formula & symmetry & case & theory & remark & result \\
\hline
tetragonal BiIn$_2$LiS$_2$ & I$\bar{4}$m2 & - & r²SCAN+D3(BJ) & - & volume 26.7 Å³/atom \\
ZrOsAs & P31m & neutral Zr-on-Os antisite, 27-atom cell & DFT (PBEsol) & - & density of states within about 0.4 eV of the Fermi level 0.494 states/eV per atom \\
tetragonal Ni$_2$ScP$_2$(100) surface & I4/mmm & film 7.4 angstroms in thickness & HSE03 & doubtful: it includes the strain energy of another functional's geometry & surface energy 1.66 J/m2 \\
Rb2MgCl2Br2 & I4/mmm & (100) surface, 5.0 Å film & HSEsol & - & calculated band gap 5.24 eV \\
tetragonal SnV$_8$ & I4/mmm & - & HSE06 hybrid DFT & doubtful: it includes the strain energy of another functional's geometry & energy of formation -0.07 eV/atom \\
SrPd2P4 & - & (100) film, about 10 Å thick (on the ordered crystal's own axes), with Sb for the outermost P & r2SCAN meta-GGA & - & work function 4.01 eV \\
ScB4 & P4/mbm & (100) surface, 3.5 Å film & HSE06 hybrid DFT & - & ionization energy 4.38 eV \\
Rb2PdO2 & Cmc21 & (010) surface, 16.8 Å film & DFT (PBEsol) & - & electron affinity 1.54 eV \\
WCr & - & (001) film, about 12 Å thick, with V for the outermost W & DFT-LDA & - & net moment 0.30 μB/atom \\
orthorhombic Ba$_2$SeTe(010) surface & Pmmn & film 6.8 angstroms in thickness & DFT (PBEsol) & - & surface energy 0.28 J/m2 \\
orthorhombic Pt$_2$GeBi(010) surface & Pbcm & film 7.3 angstroms in thickness & r2SCAN meta-GGA & doubtful: it includes the strain energy of another functional's geometry & surface energy 0.72 J/m2 \\
tetragonal PtCo$_6$Rh & P4/mmm & neutral point defect Vac$_{Pt}$, calculated in a cell of 32 atoms & r2SCAN meta-GGA & - & mean outward shift of the defect site's first shell of neighbours -0.077 Å; largest shift of a host atom 0.113 Å \\
monoclinic Pt$_3$Mo$_8$W & P2/m & neutral point defect Pt$_{Mo}$ (site 4 of 5), calculated in a cell of 24 atoms & HSE06 hybrid DFT & - & density of states within about 0.4 eV of the Fermi level 0.614 states/eV per atom \\
orthorhombic Sn$_4$Cu$_3$AuSr$_2$ & C222 & point defect Ba$_{Sr}$, 1 out of 6 & r2SCAN meta-GGA & - & lattice constant a 6.499 Å; lattice constant b 6.502 Å; lattice constant c 10.90 Å; mean distance from the doped site to its 16 nearest neighbours 3.558 Å; change in volume per atom 1.029 % \\
tetragonal CuHf$_4$P & P4/mcc & - & DFT (PBEsol) & - & density of states within about 0.4 eV of the Fermi level 0.811 states/eV per atom \\
MoSi2-type PdTi$_2$ & I4/mmm & point defect W$_{Pd}$, 1 out of 9 & GAM & doubtful: it includes the strain energy of another functional's geometry & substitution energy 1.66 eV \\